DFT results

Within HSE06, interstitial Si in MgZn3Se4 (space group P-43m) (an ordered alloy) (remark: the guest may have taken a host atom's site) is found to have a r_min(Si–Se), charge state q = +4 of 2.29 Å.